First-principles data

When a Zn atom (bonded to 4 O; 3.59 Å from the defect) at an O vacancy holding one H (charge +1; as H on metal; the missing O was bonded to 2 Ga and 1 Zn; nearest metals Ga at 1.8 Å, Zn at 2.0 Å, Ga at 2.7 Å, Zn at 3.1 Å and Zn at 3.6 Å) in InGaZnO4 in a low-density amorphous state at 5.24 g/cm³ is calculated with r2SCAN meta-GGA (remark: not checked against measurements; a learned potential made the glass; without the cell's charged background, about 0.2 eV higher per unit of positive charge; with the core hole its sign may differ), the Zn 1s BE shift (initial state only) vs. mean Zn BE of the defect-free film is 0.13 eV and the Zn 1s BE shift (initial state only, same atom, defective minus pristine) is 0.17 eV.